At the PBEsol level, C₅Mo₆ in C2/m, monoclinic (under uniaxial strain of +1% in the [100] direction) shows a calculated energy gap of 0.0 eV.

According to GFN1-xTB (tight binding), HfO₈Ti₃ in Cmmm, orthorhombic (biaxial ε∥ = +3%, (100) plane) has a conduction-band effective mass of 1.61 m_e.

According to r2SCAN, Ga₂InN₆Sc₃ in P3m1, trigonal (biaxial ε∥ = -1.2%, (0001) plane) has a cell volume per atom of 11 Å3/atom.

According to r2SCAN, AgBr₆K₂Sb in Fm-3m, cubic (pressure: 4 GPa) has a cell volume per atom of 31 Å3/atom.

According to PBE0+D3(BJ)-ATM, Ba₂InO₆Ta in P4/mmm, tetragonal has a calculated direct band gap of 4.130 eV.

At the PBE level, Fe₃In₈Ni₂ in I-42m, tetragonal shows a magnetic moment per atom of 0.2 μ_B/atom.

At the PBEsol level, NbO₆RuSr₂ in P4/mmm, tetragonal (ε = +2% along [001], all other strain components zero) shows a magnetic moment per atom of 0.1 μ_B/atom.

At the PBEsol level, InGa5Sc2N8 in P-42m shows a lattice constant a of 4.627 Å, a c of 9.364 Å, a D_calc of 5.512 g/cm3, an average nearest-neighbour interatomic distance of 1.988 Å, a minimum first-shell coordination distance d_min of Ga of 1.959 Å and a maximum first-shell Ga–neighbour separation r_max of 1.969 Å.

According to PBE+D3(BJ), BiNbS₂Se₂ in P3m1, trigonal has a formation energy per atom of -0.4 eV atom⁻¹.

At the PBE+D3(BJ) level, Pt3Se4Te2 in P-3m1 (-0.75% biaxial strain in the (0001) plane) shows a perpendicular strain ε⊥ along the (0001) normal of 1.047 %.

At the PBEsol level, B₂CS in R3m, rhombohedral (pressure: 3 GPa) (remark: without LO-TO splitting) shows a highest phonon wavenumber at q = 0 (without LO–TO splitting) of 1052 cm^-1.

According to r2SCAN, IrPd in R-3m, rhombohedral (+2.4% (0001) biaxial strain, out-of-plane dimension fixed) has a density of states within about 0.2 eV of the Fermi energy of 1.217 states/eV per atom, an average Fermi velocity of 4.007 10⁵ m/s, an energy difference ΔE with respect to the unstrained lattice of 31.15 meV atom⁻¹ and a mean in-plane stress σ∥ (positive = tensile) of 13.34 GPa.

At the PET-OMAD-S (machine-learned potential) level, Ga₂Li₂Na in I4/mmm, tetragonal shows a softest optical mode frequency at q = 0 (negative if unstable) of 48.71 cm^-1.

At the HSE06 level, Co₂Li₃NiO₆ in C2/m, monoclinic shows a highest spin moment of any atom of 0.880 μB.

According to PET-OMat-S+D3(BJ) (machine-learned potential), Bi₂O₇Ru₂ in Fd-3m, cubic (biaxial ε∥ = +0.5%, (001) plane) has a cell volume per atom of 13 Å3/atom.

At the PBE level, AsGaInSb in Pmm2, orthorhombic shows a D_calc of 5.303 g/cm3, an average nearest-neighbour interatomic distance of 2.627 Å, a lattice constant a of 4.360 Å, a b of 4.392 Å, a c of 6.234 Å and an average distance from the Ga site to its 4 nearest neighbors of 2.624 Å.

According to r2SCAN+rVV10, WVS4 in P-6m2 has a cell volume per atom of 18 Å3/atom.

According to PBEsol, YAlO3 in Imma has a Debye temperature from elastic constants of 674.4 K and a hole effective mass (harmonic mean over directions) of 0.968 m_e.

At the WC level, Al₂RhRu in P4/mmm, tetragonal (at the lattice parameters of RhCoAl₂) shows a density of states within about 0.2 eV of the Fermi energy of 0.375 states/eV per atom and an average Fermi velocity of 6.150 10⁵ m/s.

According to SevenNet-0 (machine-learned potential), Fe₆GaSn in P4/mmm, tetragonal has a single-crystal elastic constant C44 of 84.00 GPa.

At the PBEsol level, BrLi₄N in P-43m, cubic shows a cell volume per atom of 20 Å3/atom.

According to PBEsol, MoNb₇ in Pm-3, cubic has a density of states within about 0.2 eV of the Fermi energy of 1.353 states/eV per atom.

At the rSCAN level, AgGeHf in I4/mmm, tetragonal shows a calculated energy gap of 0.0 eV.

According to PBE+D3(BJ), ReSSe in P-3m1, trigonal has a formation energy per atom of -0.3 eV atom⁻¹.